Within BEEF-vdW, a (100)-oriented CaNiSi3 surface (I4mm, tetragonal) (film 4.0 angstroms in thickness) is found to have a calculated E_gap of 0.0 eV.